GaTeF [Pm, no. 6], H interstitial (Hᵢ) / HSE06 / charge-state transition level (-/+) referenced to the VBM: 2.21 eV / charge-state transition level (-/+) under the CBM: 0.67 eV
CuZn₂AlS₄ [I-42m, no. 121], Zn monovacancy (VZn) / HSE06 (remark: further charges may be stable) / charge-state transition level (-/0) referenced to the VBM: 0.47 eV / charge-state transition level (-/0) under the CBM: 2.61 eV / charge-state transition level (2-/-) referenced to the VBM: 0.96 eV / charge-state transition level (2-/-) under the CBM: 2.12 eV
alpha-Al2O3 [R-3c], Ru on Al's site / HSE06 (remark: further charges may be stable) / charge-state transition level (3-/-) referenced to the VBM: 8.04 eV / charge-state transition level (3-/-) under the CBM: 0.06 eV
Cu2CdGeTe2Se2 [C2], N on Se's site / r²SCAN+rVV10 with HSE06 band edges / charge-state transition level (-/0) referenced to the VBM: 0.04 eV / charge-state transition level (-/0) under the CBM: 0.75 eV
hafnium orthosilicate (HfSiO₄) [I4₁/amd, no. 141], Ti-H pair (Ti(Hf)–Hᵢ) / HSE06 / charge-state transition level (0/+) referenced to the VBM: 3.33 eV / charge-state transition level (0/+) under the CBM: 3.91 eV / charge-state transition level (2-/0) referenced to the VBM: 5.24 eV / charge-state transition level (2-/0) under the CBM: 2.00 eV / charge-state transition level (3-/2-) referenced to the VBM: 6.54 eV / charge-state transition level (3-/2-) under the CBM: 0.70 eV
zinc-blende Si₀.₅Ge₀.₅, P-F pair (P(Ge)–Fᵢ), ordered alloy phase / r2SCAN (remark: P_Ge–F_i(+2) can rearrange into a lower defect; at or just beyond a band edge in HSE06) / charge-state transition level (0/2+) referenced to the VBM: -0.22 eV
ScSbSe₃ [R3m, no. 160], Sc monovacancy (VSc) / r²SCAN+rVV10 with HSE06 band edges (remark: further charges may be stable) / charge-state transition level (-/0) referenced to the VBM: 0.01 eV / charge-state transition level (-/0) under the CBM: 1.23 eV / charge-state transition level (2-/-) referenced to the VBM: 0.04 eV / charge-state transition level (2-/-) under the CBM: 1.20 eV / charge-state transition level (3-/2-) referenced to the VBM: 0.09 eV / charge-state transition level (3-/2-) under the CBM: 1.15 eV
lanthanum copper oxysulfide (LaCuOS) [P4/nmm, no. 129], S monovacancy (VS) / DD-RSH-CAM / charge-state transition level (+/2+) referenced to the VBM: 1.10 eV / charge-state transition level (+/2+) under the CBM: 2.45 eV / charge-state transition level (0/+) referenced to the VBM: 1.13 eV / charge-state transition level (0/+) under the CBM: 2.42 eV / charge-state transition level (-/0) referenced to the VBM: 3.09 eV / charge-state transition level (-/0) under the CBM: 0.46 eV